formula; system; theory; remark; ground-state Zr partial charge from intrinsic atomic orbitals [e]
amorphous ZrO₂/amorphous SiO₂ heterostructure; "Zr atom (bonded to 6 O at 1.97 to 2.38 Å; 2.8 Å into the amorphous ZrO2 from the interface) in a stack"; HSE06; one small model of the interface; 1.63
amorphous ZrO₂/amorphous Al₂O₃ heterostructure; "Zr atom (bonded to 5 O at 1.99 to 2.32 Å; 2.3 Å from the defect's centre; 2.0 Å into the amorphous ZrO2 from the interface) at an O vacancy (charge +2; 3.1 Å into the amorphous ZrO2 from the interface) in a stack"; HSE06; "one small model of the interface; includes a wider rearrangement of the stack"; 1.66
ZrO2/SiO2 on Si(001); "Zr atom (bonded to 8 O at 2.09 to 2.48 Å; 2.2 Å into the amorphous ZrO2 from the SiO2/ZrO2 interface nearest the channel's upper face) in a stack"; HSE06; one small model of the interface; 1.58
orthorhombic Hf0.5Zr0.5O2(100) on amorphous SiO2; "Zr atom (bonded to 1 H at 1.99 Å and 7 O at 2.07 to 2.44 Å; bonded to the added H; 3.6 Å into the orthorhombic Hf0.5Zr0.5O2 from the interface) at interstitial H (charge -1; 3.4 Å into the orthorhombic Hf0.5Zr0.5O2 from the interface) in a stack"; HSE06; "one small model of the interface; the alloy is an ordered stand-in"; 1.50